First-principles data

With PET-MAD-S 1.6 (machine-learned potential), we obtain for neutral v_Au in Bi2AuY [C2/m, monoclinic] (32-atom supercell, elemental reference states) a formation enthalpy of 0.25 eV.

Calculations on a neutral Cu vacancy in YCuSe2 [P21/c] (32-atom cell, from the pure elements) with DFT-PBEsol yield a formation enthalpy of 0.44 eV.

Calculations on neutral v_Rh in Rh4MgSr [F-43m, cubic] (24-atom supercell, elemental reference states) with DFT (r2SCAN) yield a formation enthalpy of 0.99 eV.

With TM, we obtain for neutral C_i in In5PtZr [P4/mmm, tetragonal] (28-atom supercell, elemental reference states) (remark: doubtful: it includes the strain energy of another functional's geometry) a formation enthalpy of 2.82 eV.

Calculations on neutral v_H (site 3 of 5) in C6NH6Br3 [P21/m, monoclinic] (32-atom supercell, elemental reference states) with r²SCAN+D4 (remark: doubtful: it includes the strain energy of another functional's geometry) yield a formation enthalpy of 2.69 eV.

With hybrid DFT (HSE06), we obtain for a neutral Sn vacancy in HfRhSn [P-62c] (36-atom cell, from the pure elements) (remark: doubtful: it includes the strain energy of another functional's geometry) a formation enthalpy of 3.24 eV.

With DFT (r2SCAN), we obtain for neutral v_Pt (next to 2 Mo and 10 Pt) in Pt5Mo [P-62m, hexagonal] (supercell of 36 atoms, under platinum-rich conditions) a formation enthalpy of 0.88 eV.

With hybrid DFT (HSE06), we obtain for neutral v_Mg (14-fold site) in AuPdPt2Mg4 [R-3m, rhombohedral] (32-atom supercell, elemental reference states) (remark: doubtful: it includes the strain energy of another functional's geometry) a formation enthalpy of 2.72 eV.

Calculations on neutral v_As in Cs2AsTe3 [P21/c, monoclinic] (24-atom supercell, elemental reference states) with hybrid DFT (HSE06) (remark: doubtful: it includes the strain energy of another functional's geometry) yield a formation enthalpy of 0.73 eV.

With PET-OMat-S (machine-learned potential), we obtain for neutral v_Ga in SnGa2Sr5 [Fmmm, orthorhombic] (32-atom supercell, elemental reference states) a formation enthalpy of 1.23 eV.

With DFT (r2SCAN), we obtain for neutral v_Pt (8-fold site) in Ga4Pt3Y [P4/mmm, tetragonal] (32-atom supercell, elemental reference states) a formation enthalpy of 2.20 eV.

With PET-OMat-S (machine-learned potential), we obtain for neutral v_Se (next to 2 Cr, 1 Cu and 1 Sb) in Cr3Cu2SbSe8 [R-3m, rhombohedral] (28-atom supercell, elemental reference states) a formation enthalpy of 1.76 eV.